* Ag3PO4 in P-43n, #218, neutral hydrogen interstitial, 32-atom cell, from the pure elements: SevenNet-l3i5 (machine-learned potential) formation enthalpy 1.03 eV
* GeSi7 in P-4m2, #115, neutral germanium self-interstitial, under -3% of biaxial strain in the (001) plane, 32-atom cell, Si-rich: PBE formation enthalpy 3.36 eV
* Fe7Co in Im-3m, neutral Fe-on-Co antisite, 32-atom cell, Fe-rich: PBE formation enthalpy 0.03 eV
* Ge2Si5 in R3m, #160, neutral silicon-site vacancy (site 1 of 10), 42-atom cell, Ge-rich: PBE (remark: doubtful: it includes the strain energy of another functional's geometry) formation enthalpy 2.26 eV
* Ti2HfCN2 in I4/mmm, #139, neutral hydrogen interstitial, 30-atom cell, from the pure elements: SCAN (remark: doubtful: it includes the strain energy of another functional's geometry) formation enthalpy 1.57 eV
* Y2Sc2InN5 in C2/m, #12, neutral nitrogen-site vacancy (next to 2 Sc and 4 Y), 30-atom cell, from the pure elements: LDA (remark: doubtful: it includes the strain energy of another functional's geometry) formation enthalpy 4.32 eV
* ScTi3N4 in Pm-3m, #221, neutral titanium-site vacancy, 32-atom cell, from the pure elements: PBE formation enthalpy 3.62 eV
* Zr2CSe in R-3m, neutral C vacancy, 28-atom cell, from the pure elements: PBEsol formation enthalpy 3.19 eV
* Zr4CN3 in R-3m, neutral N-on-C antisite, 32-atom cell, from the pure elements: LDA (remark: doubtful: it includes the strain energy of another functional's geometry) formation enthalpy -2.42 eV
* PtSSe in P-3m1, #164, neutral hydrogen interstitial, 24-atom cell, from the pure elements: PET-OMAD-S (machine-learned potential) (remark: doubtful: it includes the strain energy of another functional's geometry) formation enthalpy 0.50 eV
* TaN in P-62m, #189, neutral nitrogen-site vacancy, 36-atom cell, Ta-rich: PBE formation enthalpy 0.94 eV
* Zr4Al3 in Cmmm, #65, neutral zirconium-on-aluminum antisite defect, 28-atom cell, Al-rich: PBE formation enthalpy 2.92 eV
* Zn4Si3GeN8 in P1, #1, neutral zinc-site vacancy (site 1 of 4), 32-atom cell, from the pure elements: LDA (remark: doubtful: it includes the strain energy of another functional's geometry) formation enthalpy 5.75 eV
* GeSi5N8 in Pm, #6, neutral germanium-on-silicon antisite defect (site 2 of 5), 28-atom cell, from the pure elements: LDA formation enthalpy 2.54 eV
* Ga2PAs in C2, #5, neutral gallium-site vacancy (next to 2 As and 2 P), 36-atom cell, from the pure elements: PBEsol (remark: doubtful: it includes the strain energy of another functional's geometry) formation enthalpy 3.72 eV
* CdHgSe2 in R3m, #160, neutral selenium-on-mercury antisite defect, 28-atom cell, from the pure elements: WC (remark: doubtful: it includes the strain energy of another functional's geometry) formation enthalpy 1.81 eV